DFT results

With r2SCAN, we obtain for In3AuY3Ge2 (space group #189) an interband ε2 (0.5 eV) of 58, an interband ε2 (0.75 eV) of 40, an interband ε2 (1 eV) of 30, an interband ε2 (1.25 eV) of 31, an interband ε2 (1.5 eV) of 27 and an interband ε2 (2 eV) of 22.

Calculations on PtNi2Sc6 (space group #71) with r2SCAN yield an interband ε2 (3 eV) of 11 and an interband ε2 (5 eV) of 6.4.

With r2SCAN, we obtain for Zn2Pt5Mg (space group #139) an interband ε2 (0.5 eV) of 129, an interband ε2 (0.75 eV) of 65, an interband ε2 (1 eV) of 37, an interband ε2 (1.25 eV) of 33, an interband ε2 (1.5 eV) of 34 and an interband ε2 (2 eV) of 30.

Calculations on Sc4GeBiSe2 (space group P2/m) with r2SCAN yield an interband ε2 (3 eV) of 9.8 and an interband ε2 (5 eV) of 7.9.

Calculations on GaPtRhMn (space group #47) with r2SCAN yield an interband ε2 (0.5 eV) of 65, an interband ε2 (0.75 eV) of 49, an interband ε2 (1 eV) of 32, an interband ε2 (1.25 eV) of 26, an interband ε2 (1.5 eV) of 24 and an interband ε2 (2 eV) of 18.

With r2SCAN, we obtain for Rh2CrO6 (space group #162) an interband ε2 (0.5 eV) of 43, an interband ε2 (0.75 eV) of 24, an interband ε2 (1 eV) of 14, an interband ε2 (1.25 eV) of 7.1, an interband ε2 (1.5 eV) of 3.8 and an interband ε2 (2 eV) of 5.1.

Calculations on NiSrAsH (space group #129) with r2SCAN yield an interband ε2 (0.5 eV) of 4.9, an interband ε2 (0.75 eV) of 1.2, an interband ε2 (1 eV) of 0.82, an interband ε2 (1.25 eV) of 0.61, an interband ε2 (1.5 eV) of 6.7 and an interband ε2 (2 eV) of 6.4.

With r2SCAN, we obtain for NbHf3C4 (space group #65) an interband ε2 (3 eV) of 12 and an interband ε2 (5 eV) of 10.